First-principles data

When In2Ga2S3Se3 [C2] is calculated with DFT (PBEsol), the a-axis lattice constant is 11.32 angstrom, the cell parameter along the b axis is 6.536 angstrom, the unit-cell parameter c is 6.962 angstrom, the ρ is 5.393 g/cc, the mean NN distance is 2.484 angstrom and the conventional unit cell angle β is 122.9 °.
We ran HSE06+D3 on a Ti_Si center in CuSiO3 [Pmma] (25% Ti substitution) (remark: not the ground state) and found that its a-axis lattice constant is 8.671 angstrom, its cell parameter along the b axis is 2.894 angstrom, its unit-cell parameter c is 4.734 angstrom, its mean dopant-site bond length (CN = 4) is 1.796 angstrom and its ΔV_atom/V_atom is 1.448 %.
When a 2D sheet of NbMoS2Se2 is calculated with r2SCAN meta-GGA, the a-axis lattice constant is 3.349 angstrom, the cell parameter along the b axis is 5.804 angstrom and the thickness t measured between outermost atomic centres is 3.212 angstrom.
We ran r2SCAN meta-GGA on Ag substituting for Cu (site 2 of 2) in Cu3AsSe4 [I-42m] (1 in 12) and found that its a-axis lattice constant is 5.586 angstrom, its unit-cell parameter c is 11.16 angstrom, its mean dopant-site bond length (CN = 4) is 2.577 angstrom and its ΔV_atom/V_atom is 1.717 %.